DFT results

solid ZnBr2 (framework structure, space group I41/acd, 16 formula units per primitive cell) was studied in PBE0-D4//rev-vdW-DF2 (remark: the same calculation in rev-vdW-DF2 missed its lab check on differences between like compounds; melting and decomposition are ignored), where its log10 of the vapor pressure in Pa (25 °C) equals -11.4, its log10 of the vapor pressure in Pa (250 °C) equals -0.7, its log10 of the vapor pressure in Pa (300 °C) equals 0.5, its log10 of the vapor pressure in Pa (350 °C) equals 1.6 and its sublimation temperature at a vapor pressure of 1 Torr equals 655 K.

solid W(C5H8N2)(CO)5 (C5H8N2 has SMILES Cn1[c-][n+](C)cc1) (molecular crystal, space group Cc, 4 formula units per primitive cell, hypothetical packing copied from the Cr analogue) was studied in r2SCAN-D4//rev-vdW-DF2 (remark: the same calculation in rev-vdW-DF2 missed its lab check on differences between like compounds; melting and decomposition are ignored; this method overstates metal-organics' vapor pressures, on average over tenfold), where its log10 of the vapor pressure in Pa (25 °C) equals -0.7, its log10 of the vapor pressure in Pa (50 °C) equals 0.7, its log10 of the vapor pressure in Pa (100 °C) equals 3.0, its log10 of the vapor pressure in Pa (150 °C) equals 4.7 and its sublimation temperature at a vapor pressure of 1 Torr equals 353 K.

solid Mo(C4H7)(C5H5)(CO)2 (C4H7 has SMILES C=C([CH2-])C) (molecular crystal, space group P21/c, 4 formula units per primitive cell, hypothetical packing copied from the Cr analogue) was studied in r2SCAN-D4//rev-vdW-DF2 (remark: the same calculation in rev-vdW-DF2 missed its lab check on differences between like compounds; melting and decomposition are ignored; this method overstates metal-organics' vapor pressures, on average over tenfold), where its log10 of the vapor pressure in Pa (25 °C) equals 0.3, its log10 of the vapor pressure in Pa (50 °C) equals 1.5, its log10 of the vapor pressure in Pa (100 °C) equals 3.4, its log10 of the vapor pressure in Pa (150 °C) equals 4.8 and its sublimation temperature at a vapor pressure of 1 Torr equals 338 K.

Within PBE0-D4//rev-vdW-DF2, solid Fe(C7H8BO2)(C5H5) (C7H8BO2 has SMILES c1cc[c-](B2OCCO2)c1) (crystal of discrete molecules, P212121, 4 f.u. per primitive cell) (remark: the same calculation in rev-vdW-DF2 missed its lab check on differences between like compounds; melting and decomposition are ignored; this method overstates metal-organics' vapor pressures, on average over tenfold) is found to have a log10 of the vapor pressure in Pa (25 °C) of 0.0, a log10 of the vapor pressure in Pa (75 °C) of 2.4, a log10 of the vapor pressure in Pa (125 °C) of 4.1, a log10 of the vapor pressure in Pa (175 °C) of 5.5 and a sublimation temperature at a vapor pressure of 1 Torr of 343 K.

Within rev-vdW-DF2, solid Cr(C5H5)(allyl)(CO)2 (molecular crystal, SG P21/c, 8 f.u./primitive cell, disordered structure treated as ordered) (remark: this method missed its lab check on differences between like compounds; melting and decomposition are ignored; this method overstates metal-organics' vapor pressures, on average over tenfold; this functional's sublimation energies depend on the pseudopotentials) is found to have a log10 of the vapor pressure in Pa (25 °C) of -0.3, a log10 of the vapor pressure in Pa (75 °C) of 1.9, a log10 of the vapor pressure in Pa (125 °C) of 3.6 and a sublimation temperature at a vapor pressure of 1 Torr of 353 K.

solid Ga(C5H7O3)3 (C5H7O3 has SMILES COC(=O)C=C(C)[O-]) (molecular solid, P-1, 2 f.u. per primitive cell, assumed isostructural with the aluminum analogue) was studied in r2SCAN+rVV10//rev-vdW-DF2 (remark: the same calculation in rev-vdW-DF2 missed its lab check on differences between like compounds; melting and decomposition are ignored; a very soft mode may overstate the entropy and pressure), where its log10 of the vapor pressure in Pa (25 °C) equals -5.3, its log10 of the vapor pressure in Pa (75 °C) equals -1.6, its log10 of the vapor pressure in Pa (125 °C) equals 1.1, its log10 of the vapor pressure in Pa (175 °C) equals 3.2 and its sublimation temperature at a vapor pressure of 1 Torr equals 421 K.

Within rev-vdW-DF2, solid Pd(C10H5F7NO)2 (C10H5F7NO has SMILES [O-]C(=Cc1ccccn1)C(F)(F)C(F)(F)C(F)(F)F) (molecular solid, P21/c, 2 f.u. per primitive cell) (remark: this method missed its lab check on differences between like compounds; melting and decomposition are ignored; this method overstates metal-organics' vapor pressures, on average over tenfold; a very soft mode may overstate the entropy and pressure; this functional's sublimation energies depend on the pseudopotentials) is found to have a log10 of the vapor pressure in Pa (25 °C) of -8.8, a log10 of the vapor pressure in Pa (175 °C) of 0.4, a log10 of the vapor pressure in Pa (225 °C) of 2.2, a log10 of the vapor pressure in Pa (275 °C) of 3.7 and a sublimation temperature at a vapor pressure of 1 Torr of 495 K.

Within rev-vdW-DF2, Mo₂Cl₁₀ as a crystalline solid (molecular solid, P21/c, 4 f.u. per primitive cell) (remark: this method missed its lab check on differences between like compounds; melting and decomposition are ignored; the crystal's vibrations may need more k-points; the crystal's electronic state is unsure; this functional's sublimation energies depend on the pseudopotentials) is found to have a log10 of the vapor pressure in Pa (25 °C) of -1.7, a log10 of the vapor pressure in Pa (75 °C) of 0.7, a log10 of the vapor pressure in Pa (125 °C) of 2.4, a log10 of the vapor pressure in Pa (175 °C) of 3.8 and a sublimation temperature at a vapor pressure of 1 Torr of 389 K.